[r²SCAN+SOC] triclinic C₁₈H₂₄N₂O₁₀S₂ (#2): energy separation of the spin-split valence bands = 0.00 meV, valence-band spin-splitting strength αv = 0.00 eV Å, CB spin splitting = 0.00 meV, conduction-band spin-splitting coefficient α = 0.00 eV Å
[r²SCAN+SOC] alpha-molybdenum(II) chloride: energy separation of the spin-split valence bands = 0.00 meV, valence-band spin-splitting strength αv = 0.00 eV Å, CB spin splitting = 0.00 meV, conduction-band spin-splitting coefficient α = 0.00 eV Å
[r²SCAN+SOC] orthorhombic NO₂PF₆ (#65): energy separation of the spin-split valence bands = 0.00 meV, valence-band spin-splitting strength αv = 0.00 eV Å, CB spin splitting = 0.00 meV, conduction-band spin-splitting coefficient α = 0.00 eV Å
[r²SCAN+SOC] orthorhombic Zr(SO₄)₂·4H₂O (#70): energy separation of the spin-split valence bands = 0.00 meV, valence-band spin-splitting strength αv = 0.00 eV Å, CB spin splitting = 0.00 meV, conduction-band spin-splitting coefficient α = 0.00 eV Å
[r²SCAN+SOC] cubic ZnIrNbMg (#216): energy separation of the spin-split valence bands = 11 meV, valence-band spin-splitting strength αv = 0.24 eV Å, CB spin splitting = 0.00 meV, conduction-band spin-splitting coefficient α = 0.06 eV Å
[r²SCAN+SOC] triclinic TaLaN₃ (#1): energy separation of the spin-split valence bands = 6 meV, CB spin splitting = 100 meV
[r²SCAN+SOC] cubic Ge₃Sb₄O₁₂ (#220): energy separation of the spin-split valence bands = 0.00 meV, CB spin splitting = 0.00 meV
[r²SCAN+SOC] ZnGa2TeO6 (C2/c): energy separation of the spin-split valence bands = 0.00 meV, valence-band spin-splitting strength αv = 0.00 eV Å, CB spin splitting = 0.00 meV, conduction-band spin-splitting coefficient α = 0.00 eV Å
[r²SCAN+SOC] TlCdF3 (R3c): energy separation of the spin-split valence bands = 0.00 meV, CB spin splitting = 0.00 meV
[r²SCAN+SOC] rhombohedral Pb₃K₄O₈ (#166): energy separation of the spin-split valence bands = 0.00 meV, valence-band spin-splitting strength αv = 0.00 eV Å, CB spin splitting = 0.00 meV, conduction-band spin-splitting coefficient α = 0.00 eV Å
[r²SCAN+SOC] orthorhombic La₃AsTe₆ (#36): energy separation of the spin-split valence bands = 47 meV, valence-band spin-splitting strength αv = 0.35 eV Å, CB spin splitting = 0.00 meV
[r²SCAN+SOC] triclinic C₁₁H₁₄N₄O₇ (#2): energy separation of the spin-split valence bands = 0.00 meV, valence-band spin-splitting strength αv = 0.00 eV Å, CB spin splitting = 0.00 meV, conduction-band spin-splitting coefficient α = 0.00 eV Å
[r²SCAN+SOC] Ba4SbAsBr2 (P2/m): energy separation of the spin-split valence bands = 0.00 meV, valence-band spin-splitting strength αv = 0.00 eV Å, CB spin splitting = 0.00 meV, conduction-band spin-splitting coefficient α = 0.00 eV Å
[r²SCAN+SOC] triclinic C₂₁H₁₄BrNO (#2): energy separation of the spin-split valence bands = 0.00 meV, valence-band spin-splitting strength αv = 0.00 eV Å, CB spin splitting = 0.00 meV, conduction-band spin-splitting coefficient α = 0.00 eV Å
[r²SCAN+SOC] YCoTeO6 (P-31c): energy separation of the spin-split valence bands = 0.00 meV, valence-band spin-splitting strength αv = 0.00 eV Å, CB spin splitting = 0.00 meV, conduction-band spin-splitting coefficient α = 0.00 eV Å
[r²SCAN+SOC] triclinic C₆H₁₀O₃N₂·H₂O (#1): energy separation of the spin-split valence bands = 0.00 meV, CB spin splitting = 0.00 meV
[r²SCAN+SOC] orthorhombic cesium molybdate: energy separation of the spin-split valence bands = 0.00 meV, valence-band spin-splitting strength αv = 0.00 eV Å, CB spin splitting = 0.00 meV, conduction-band spin-splitting coefficient α = 0.00 eV Å
[r²SCAN+SOC] TcAlGe (I4mm): energy separation of the spin-split valence bands = 0.00 meV, valence-band spin-splitting strength αv = 0.19 eV Å, CB spin splitting = 70 meV
[r²SCAN+SOC] rhombohedral CdCsAsO₄ (#148): energy separation of the spin-split valence bands = 0.00 meV, valence-band spin-splitting strength αv = 0.00 eV Å, CB spin splitting = 0.00 meV, conduction-band spin-splitting coefficient α = 0.00 eV Å
[r²SCAN+SOC] Bi2MgZrO6 (R3): energy separation of the spin-split valence bands = 17 meV, CB spin splitting = 260 meV, conduction-band spin-splitting coefficient α = 1.0 eV Å
[r²SCAN+SOC] orthorhombic Bi₂Co₂TaSc (#31): energy separation of the spin-split valence bands = 12 meV, valence-band spin-splitting strength αv = 0.40 eV Å, CB spin splitting = 21 meV, conduction-band spin-splitting coefficient α = 0.24 eV Å
[r²SCAN+SOC] triclinic KCsSiOSe₂ (#2): energy separation of the spin-split valence bands = 0.00 meV, valence-band spin-splitting strength αv = 0.00 eV Å, CB spin splitting = 0.00 meV, conduction-band spin-splitting coefficient α = 0.00 eV Å
[r²SCAN+SOC] rhombohedral Bi₂BaNa₄ (#166): energy separation of the spin-split valence bands = 0.00 meV, valence-band spin-splitting strength αv = 0.00 eV Å, CB spin splitting = 0.00 meV, conduction-band spin-splitting coefficient α = 0.00 eV Å
[r²SCAN+SOC] trigonal Zn₂TlRb₃F₈ (#164): energy separation of the spin-split valence bands = 0.00 meV, valence-band spin-splitting strength αv = 0.00 eV Å, CB spin splitting = 0.00 meV, conduction-band spin-splitting coefficient α = 0.00 eV Å